Calculations on triclinic Bi3SbO7 in P-1 (carriers: electrons) with HSE06 yield an electron mass in HSE06 without spin-orbit coupling, in the lightest direction of 0.54 mₑ, an electron mass in HSE06 without spin-orbit coupling, in the heaviest direction of 1.50 mₑ, an assured density-of-states mass of the electrons in HSE06 without spin-orbit coupling of 1.33 mₑ, a complexity factor of the electrons in HSE06 without spin-orbit coupling of 2.1, an assured complexity factor of the electrons in HSE06 without spin-orbit coupling of 2.1 and a least vertical distance from the electrons' band to the next, near its edge, in HSE06 without spin-orbit coupling of 0.37 eV.